compound, case, theory, Ge-F distance at the transition state (a bond that the reaction forms) [Å], O-H distance at the transition state (a bond that the reaction forms) [Å], S-H distance at the transition state (a bond that the reaction forms) [Å], F-H distance at the transition state (a bond that the reaction breaks) [Å], O-H distance at the transition state (a bond that the reaction breaks) [Å], Ge-S distance at the transition state (a bond that the reaction breaks) [Å]
"Ge(100)-(2×1), with one SH and one H on each dimer, and every SH on the same side of the row", "etch step (*Ge)2(*GeH)Ge(SH) + HF(g) + H2O(g) → (*Ge)2(*GeH)GeF + H2O(g) + H2S(g) (HF replacing SH, with H2O as the proton's relay), at a site where one Ge atom starts bonded to S at 2.26, Ge at 2.45, Ge at 2.46, Ge at 2.50 Å, 1.28 nm² cell", r2SCAN+rVV10, 1.89, 0.99, 1.64, 1.70, 1.22, 2.61